Calculated properties

formula  space group  theory  highest polar longitudinal optical phonon frequency [cm^-1]
Mn3Co2O8  Pmn2_1  r2SCAN+U and PBEsol+U  721